Computed values

We ran HSE06-D3(BJ)//r²SCAN+rVV10 on a neutral B atom on In's site in 2×2 In adatom structure of clean InN(0001) (1.30 nm² slab cell) (remark: r2SCAN+rVV10 missed its lab check; its electronic state is in doubt) and found that its segregation energy from the fifth atomic layer to the third atomic layer (negative if favourable) is -0.17 eV.